Computed values

We ran r2SCAN+rVV10 on a Fm-3m YSe(100)/Fm-3m LaS(100) junction and found that its work of separation is 1.58 J/m2, its smallest cross-interface atomic separation is 2.75 Å and its contact potential difference Φ(YSe) − Φ(LaS) is 0.515 eV.

When a Fm-3m Ag(110)/Pm-3m NbO(100) junction, lattice match 2 is calculated with r2SCAN+rVV10, the work of separation is 2.45 J/m2, the smallest cross-interface atomic separation is 2.71 Å and the contact potential difference Φ(Ag) − Φ(NbO) is 0.884 eV.

We ran r2SCAN+rVV10 on R-3m Cs2O(0001) on R-3c Al2O3(0001) and found that its work of separation is 1.38 J/m2, its smallest cross-interface atomic separation is 1.70 Å and its interfacial dipole shift is -0.909 eV.

When a P4/mmm MnPt(110)/P63/mmc MoTe2(0001) junction is calculated with r2SCAN+rVV10 (remark: this method failed a lab check: work of separation), the work of separation is 1.19 J/m2.

When a Fm-3m ErAs(100)/Im-3m W(110) junction is calculated with r2SCAN+rVV10, the work of separation is 2.60 J/m2, the smallest cross-interface atomic separation is 2.57 Å and the contact potential difference Φ(ErAs) − Φ(W) is -0.921 eV.

We ran r2SCAN+rVV10 on a P63/mmc C(0001)/I4/mcm AgAuF4(101) junction (remark: this method failed a lab check: work of separation) and found that its work of separation is 0.229 J/m2.

We ran r2SCAN+rVV10 on a Fd-3m YNi2(111)/Im-3m W(110) junction, lattice match 3 and found that its work of separation is 3.73 J/m2, its smallest cross-interface atomic separation is 2.60 Å and its contact potential difference Φ(YNi2) − Φ(W) is -1.61 eV.

When a Pa-3 SrN2O6(100)/Fd-3m Ge(100) junction is calculated with r2SCAN+rVV10, the work of separation is 0.507 J/m2, the smallest cross-interface atomic separation is 2.17 Å and the interfacial dipole shift is -0.202 eV.

We ran r2SCAN+rVV10 on a P4/mbm Ta3B2(100)/P4/nmm NdOCl(001) junction (remark: this method failed a lab check: work of separation) and found that its work of separation is 0.696 J/m2.

When an Amm2 KNbO3(010)/Fm-3m Mg2Ge(110) junction, lattice match 2 is calculated with r2SCAN+rVV10, the work of separation is 1.35 J/m2, the smallest cross-interface atomic separation is 1.94 Å and the interfacial dipole shift is 0.146 eV.

When an I41/amd Sn(110)/Pnma ZrGe(010) junction is calculated with r2SCAN+rVV10, the work of separation is 1.70 J/m2, the smallest cross-interface atomic separation is 2.62 Å and the contact potential difference Φ(Sn) − Φ(ZrGe) is 0.970 eV.

When a Fm-3m MgO(100)/Pm-3m KZnF3(100) junction is calculated with r2SCAN+rVV10, the work of separation is 1.71 J/m2, the smallest cross-interface atomic separation is 2.04 Å and the interfacial dipole shift is -0.494 eV.

We ran r2SCAN+rVV10 on Mo(110) on a Li3PO4(010) substrate (remark: this method failed a lab check: a work of adhesion's change between two substrates) and found that its work of separation is 0.730 J/m2, its work of adhesion (lesser of the work of separation and twice the metal surface energy) is 0.726 J/m2 and its contact angle is 142 °.

When a Pm-3m Ca3PN(100)/Fm-3m SnTe(100) junction, lattice match 3 is calculated with r2SCAN+rVV10, the work of separation is 1.33 J/m2, the smallest cross-interface atomic separation is 2.11 Å and the interfacial dipole shift is -1.71 eV.

When a P63mc CdS(10-10)/Fm-3m SnF3(100) junction is calculated with r2SCAN+rVV10, the work of separation is 0.325 J/m2, the smallest cross-interface atomic separation is 2.25 Å and the interfacial dipole shift is -0.438 eV.

When a Pm-3m PrCd(110)/F-43m BP(110) junction is calculated with r2SCAN+rVV10 (remark: this method failed a lab check: work of separation), the work of separation is 2.18 J/m2.